Simulation summary

Crystal, Space group, Case, Method, Remark, Result, experiment
monoclinic Br4CdGe, C2/m, "freestanding sheet, layer number N = 1", LDA, doubtful: it includes the strain energy of another functional's geometry, ΔH_f -0.94 eV atom⁻¹, -
rhombohedral NiPtSi2Ti2, R3m, "yttrium substituting for titanium (10-fold site), 1 out of 8", r2SCAN+SOC, doubtful: it includes the strain energy of another functional's geometry, substitutional energy 0.88 eV, -
cubic strontium hexafluorogermanate (110) surface, Fm-3m, 5.9 Å thick, HSE06, -, calculated smallest valence-to-conduction band gap at the same k-point 7.555 eV, -
hexagonal Ga3Ge2La3Pd (10-10) surface, P-62m, 12.5 Å thick, r2SCAN+SOC, doubtful: it includes the strain energy of another functional's geometry, specific surface energy 0.84 J/m^2, -
orthorhombic BrCl3CsGeRb, Amm2, -, PET-OMAD-S (machine-learned potential), -, ΔH_f -1.52 eV atom⁻¹, -
tetragonal CoFe4NiPd2, P4mm, -, PET-OMat-S (machine-learned potential), without LO-TO splitting, highest-frequency Γ mode without LO–TO splitting 258 cm^-1, -
TiNi2Cu, P4/mmm, "(110) surface, 4.3 Å film", PBEsol, -, calculated electronic band gap 0.00 eV, -
tetragonal SbScY (100) surface, P4/nmm, 6.4 Å thick, PBEsol, -, specific surface energy 1.31 J/m^2, -
orthorhombic AlBInP3, Pmn21, -, PET-OMat-S (machine-learned potential), -, ΔH_f -0.22 eV atom⁻¹, -
monoclinic Al4BaO8Pb, Pm, -, SevenNet-l3i5 (machine-learned potential), -, modulus of rigidity (Hill average) 37.89 GPa; Hill-averaged Young's modulus 96.44 GPa; highest phonon frequency at q = 0 for the cell used in the calculation 854.4 cm^-1; excess enthalpy over a mechanical mixture of Ama2 BaAl2O4 and Ama2 PbAl2O4 3.208 meV/atom; Hill-averaged Poisson ratio 0.273; longitudinal acoustic velocity (polycrystalline average) 5.163 km s⁻¹, -
monoclinic C3Nb2Zr2, C2/m, -, PET-OMAD-S (machine-learned potential), -, wavenumber of the lowest-lying optical phonon at the Brillouin zone centre (negative if imaginary) 190.7 cm^-1, -
trigonal Co4Rh3Ru5, P3m1, "nickel substituting for cobalt (next to 6 Co, 3 Rh and 3 Ru), 25% Ni doping", HSE06, -, DOS near E_F (about ±0.4 eV) 0.605 states/eV per atom; spin polarization near the Fermi level -3.66 %; cell spin magnetic moment 8.246 Bohr magnetons; largest atomic spin magnetic moment 2.273 Bohr magnetons, -
hexagonal Na3P, P63/mmc, "(10-10) surface, 4.3 Å film", HSEsol, -, IP 2.50 eV, -
monoclinic Au2IrZn5, C2/m, "neutral boron at an interstitial site, 32-atom simulation cell, with respect to the elemental phases", MACE-MPA-0 (machine-learned potential), -, formation energy E_f 1.09 eV, -
D019 Fe3Ga, -, "silver substituting for gallium, 1 out of 6", r2SCAN, -, DOS near E_F (about ±0.4 eV) 0.608 states/eV per atom; spin polarization near the Fermi level -48.15 %; cell spin magnetic moment 43.63 Bohr magnetons; largest atomic spin magnetic moment 2.546 Bohr magnetons, -
rhombohedral Mg2O6ScTa, R3, "neutral scandium vacancy defect, 40-atom simulation cell, with respect to the elemental phases", r2SCAN, -, formation energy E_f 13.80 eV, -
tetragonal Fe2NbTi3 (110) surface, P4/mmm, 6.2 Å thick, HSE06, doubtful: it includes the strain energy of another functional's geometry, specific surface energy 2.69 J/m^2, -
monoclinic Mg6SSe5 (010) surface, C2/m, 17.2 Å thick, optB86b-vdW, -, IP 5.09 eV, -
K4As3PH4, P1, -, mTASK, -, calculated electronic band gap 3.90 eV, -
trigonal LaLi2NaP2 (10-10) surface, P-3m1, 11.1 Å thick, LDA (VWN), doubtful: it includes the strain energy of another functional's geometry, specific surface energy 1.27 J/m^2, -
rhombohedral Ag5Cu3, R3m, -, EAM (force field), -, average volume per atom 15.2 Å³ per atom, -
rhombohedral Au2Mg4Ni (10-10) surface, R-3m, 3.9 Å thick, HSE06, -, work function Φ 3.56 eV, -
wurtzite indium arsenide, -, -, PET-OMat-S+D3(BJ) (machine-learned potential), -, C44 21.02 GPa; Hill-averaged Poisson ratio 0.297; longitudinal acoustic velocity (polycrystalline average) 3.946 km s⁻¹; polycrystalline transverse sound velocity 2.118 km s⁻¹; Debye temperature from elastic wave velocities 230.3 K, "InAs (F-43m): Poisson's ratio 0.3, longitudinal speed of sound 4.2 km/s, transverse speed of sound 2.35 km/s; InAs (sphalerite, F-43m): Debye temperature 249 K"
tetragonal HfScSn, P4/nmm, -, PBEsol, -, ΔH_f -0.55 eV atom⁻¹, -